Simulation summary

PET-MAD-S 1.6 (machine-learned potential) predicts that In4As3Sb (R3m) has a volume of 30 Å³ per atom.
DFT (LDA) gives In4AgPt2 (#166) a volume of 21 Å³ per atom.